DFT results

Crystal & Space group & Theory & ΔE(VB1–VB2) [eV] \\
\hline
Hg2SiF8 & C2/m & r²SCAN & 0.18 \\
C$_{6}$H$_{13}$NO$_{4}$ & P2/c & r2SCAN+rVV10 & 0.28 \\
Ag2MgGeO4 & I-4 & r²SCAN & 0.14 \\
C6H8N10O10 & P-1 & r2SCAN+rVV10 & 0.20 \\
NbRhSn & F$\bar{4}$3m & r²SCAN & 1.28 \\
K$_{2}$NaTaTe$_{4}$ & I$\bar{4}$2m & r2SCAN+rVV10 & 0.00 \\
LiBaGaN2 & C2/m & r²SCAN & 0.00 \\
Na$_{6}$Br$_{5}$Cl & C2/m & r2SCAN+rVV10 & 0.00 \\
Ca$_{6}$Au$_{2}$N$_{3}$Cl & P$\bar{3}$m1 & r²SCAN & 0.00 \\
C17H16N2S3 & P-1 & r2SCAN+rVV10 & 0.07 \\
Rb$_{2}$Pb$_{2}$Se$_{2}$S & C2/m & r2SCAN+rVV10 & 0.66 \\
KNa2AgCl4 & Cmcm & r2SCAN+rVV10 & 0.00 \\
FeAsSe & P2$_{1}$/c & r²SCAN & 0.00 \\
Sr$_{3}$SnS$_{4}$ & Pmmm & r2SCAN+rVV10 & 1.66 \\
Li8CeSe6 & R-3 & r²SCAN & 0.00 \\
La$_{2}$SnCl$_{2}$ & P$\bar{3}$m1 & r2SCAN+rVV10 & 0.00 \\
C$_{4}$H$_{6}$N$_{4}$O$_{2}$ & Cmcm & r2SCAN+rVV10 & 0.07 \\
C$_{6}$H$_{11}$Cl$_{13}$N$_{2}$Zn$_{6}$ & C2 & r2SCAN+rVV10 & 0.01 \\
K$_{2}$CeSb$_{2}$S$_{6}$ & C2/m & r2SCAN+rVV10 & 0.44 \\
CsNa$_{2}$VO$_{4}$ & I$\bar{4}$2m & r²SCAN & 0.00 \\
RaSr$_{2}$Y$_{6}$O$_{12}$ & P$\bar{6}$ & r²SCAN & 0.00 \\
WSe$_{2}$ & P$\bar{6}$m2 & r2SCAN+rVV10 & 0.05 \\
KSO$_{2}$Br & Pmmn & r2SCAN+rVV10 & 0.00 \\
MgSO$_{3}$ & P2$_{1}$/c & r²SCAN & 0.00 \\
CsLiWO$_{4}$ & Cc & r²SCAN & 0.00 \\
C$_{4}$H$_{2}$Cl$_{2}$N$_{4}$O$_{2}$ & C2/c & r2SCAN+rVV10 & 0.00 \\
C$_{10}$H$_{21}$ClN$_{2}$O & P2$_{1}$ & r2SCAN+rVV10 & 0.00 \\
Fr2NaGaP2 & Ibam & r2SCAN+rVV10 & 0.00 \\
K$_{3}$Mg$_{2}$SnCl$_{9}$ & P$\bar{3}$m1 & r2SCAN+rVV10 & 1.23 \\
TlPaGeO$_{5}$ & C2/c & r²SCAN & 0.61 \\
LuSc3(BO3)4 & P-1 & r²SCAN & 0.00 \\
Y$_{6}$PdBr$_{10}$ & P$\bar{1}$ & r2SCAN+rVV10 & 0.14 \\